First-principles data

compound & symmetry & theory & result \\
\hline
monoclinic MoPt₄Rh & C2/m & r²SCAN & average QTAIM atomic volume of Mo 12.3 Å³; average QTAIM atomic volume of Rh 13.7 Å³; average QTAIM atomic volume of Pt 15.9 Å³ \\
orthorhombic AgCu₃Sc₄ & Pmmm & r²SCAN & average QTAIM atomic volume of Sc 11.7 Å³; average QTAIM atomic volume of Cu 22.9 Å³; average QTAIM atomic volume of Ag 26.0 Å³ \\
beta-tellurium dioxide & - & r2SCAN+rVV10 & average QTAIM atomic volume of Te 16.7 Å³; average QTAIM atomic volume of O 14.5 Å³ \\
orthorhombic GaPt₂Rh & Fmmm & r²SCAN & average QTAIM atomic volume of Pt 17.0 Å³; average QTAIM atomic volume of Rh 14.4 Å³; average QTAIM atomic volume of Ga 10.0 Å³ \\
CaMgTi2O6 & C2/c & r²SCAN & average QTAIM atomic volume of Ca 12.5 Å³; average QTAIM atomic volume of Mg 5.5 Å³; average QTAIM atomic volume of Ti 7.8 Å³; average QTAIM atomic volume of O 17.3 Å³ \\
monoclinic Ag₂F₄Rb & C2/c & r²SCAN & average QTAIM atomic volume of Rb 24.8 Å³; average QTAIM atomic volume of Ag 18.1 Å³; average QTAIM atomic volume of F 14.9 Å³ \\
tetragonal Ba₂Ga₇Rh & P4̄m2 & r²SCAN & average QTAIM atomic volume of Ba 25.6 Å³; average QTAIM atomic volume of Rh 22.9 Å³; average QTAIM atomic volume of Ga 20.5 Å³ \\
tetragonal Bi₅La₈Zn & I4̄ & r2SCAN+rVV10 & average QTAIM atomic volume of La 26.8 Å³; average QTAIM atomic volume of Zn 35.0 Å³; average QTAIM atomic volume of Bi 43.4 Å³ \\
monoclinic C₈H₉F₂N₃O₄ & P2₁ & r2SCAN+rVV10 & average QTAIM atomic volume of C 6.1 Å³; average QTAIM atomic volume of H 5.0 Å³; average QTAIM atomic volume of O 16.1 Å³; average QTAIM atomic volume of N 12.2 Å³; average QTAIM atomic volume of F 14.5 Å³ \\
SrRh4B4 & P42/n & r²SCAN & average QTAIM atomic volume of Sr 16.4 Å³; average QTAIM atomic volume of Rh 16.0 Å³; average QTAIM atomic volume of B 8.5 Å³ \\
tetragonal Ag₃AuHf₄ & P4mm & r²SCAN & average QTAIM atomic volume of Hf 17.9 Å³; average QTAIM atomic volume of Ag 19.9 Å³; average QTAIM atomic volume of Au 23.1 Å³ \\
monoclinic BaCuO₆Te₂ & C2/c & r2SCAN+U & average QTAIM atomic volume of Ba 26.0 Å³; average QTAIM atomic volume of Cu 10.9 Å³; average QTAIM atomic volume of Te 19.4 Å³; average QTAIM atomic volume of O 17.0 Å³ \\
monoclinic C₁₄H₁₆N₂S₂ & P2₁/c & r2SCAN+rVV10 & average QTAIM atomic volume of C 10.0 Å³; average QTAIM atomic volume of H 6.2 Å³; average QTAIM atomic volume of N 15.4 Å³; average QTAIM atomic volume of S 24.6 Å³ \\
orthorhombic Ca₃Ga₆Pt₅ & Pmmn & r²SCAN & average QTAIM atomic volume of Ca 12.8 Å³; average QTAIM atomic volume of Pt 25.2 Å³; average QTAIM atomic volume of Ga 15.0 Å³ \\
cubic O₁₂PbTl₄U₃ & Im3̄m & r²SCAN & average QTAIM atomic volume of Tl 26.3 Å³; average QTAIM atomic volume of Pb 19.8 Å³; average QTAIM atomic volume of U 14.2 Å³; average QTAIM atomic volume of O 14.2 Å³ \\
Pd2Ag3Au6 & C2/m & r²SCAN & average QTAIM atomic volume of Pd 15.8 Å³; average QTAIM atomic volume of Ag 15.3 Å³; average QTAIM atomic volume of Au 18.1 Å³ \\
orthorhombic C₂H₂Cl₄ & P2₁2₁2₁ & r2SCAN+rVV10 & average QTAIM atomic volume of C 7.0 Å³; average QTAIM atomic volume of H 5.4 Å³; average QTAIM atomic volume of Cl 28.6 Å³ \\
triclinic AcNaO₈S₂ & P1̄ & r²SCAN & average QTAIM atomic volume of Na 9.2 Å³; average QTAIM atomic volume of Ac 20.4 Å³; average QTAIM atomic volume of S 3.4 Å³; average QTAIM atomic volume of O 15.4 Å³ \\
monoclinic C₂₀H₃₀F₆FeP & C2/m & r2SCAN+rVV10 & average QTAIM atomic volume of Fe 10.4 Å³; average QTAIM atomic volume of C 9.5 Å³; average QTAIM atomic volume of P 2.2 Å³; average QTAIM atomic volume of H 6.5 Å³; average QTAIM atomic volume of F 14.7 Å³ \\
monoclinic Ce₃Rb₂S₆ & C2/m & r2SCAN+rVV10 & average QTAIM atomic volume of Rb 29.1 Å³; average QTAIM atomic volume of Ce 19.8 Å³; average QTAIM atomic volume of S 35.1 Å³ \\
tetragonal Au₂Ge₂La & I4/mmm & r²SCAN & average QTAIM atomic volume of La 22.4 Å³; average QTAIM atomic volume of Au 22.7 Å³; average QTAIM atomic volume of Ge 18.5 Å³ \\
Cd2SnS4 & I-4 & r2SCAN+rVV10 & average QTAIM atomic volume of Cd 20.2 Å³; average QTAIM atomic volume of Sn 18.4 Å³; average QTAIM atomic volume of S 29.2 Å³ \\
hexagonal BaCuP & P6₃/mmc & r²SCAN & average QTAIM atomic volume of Ba 25.9 Å³; average QTAIM atomic volume of Cu 17.2 Å³; average QTAIM atomic volume of P 26.7 Å³ \\
monoclinic AuH₄Rb₅ & C2/m & r2SCAN+rVV10 & average QTAIM atomic volume of Rb 31.5 Å³; average QTAIM atomic volume of Au 47.2 Å³; average QTAIM atomic volume of H 22.1 Å³ \\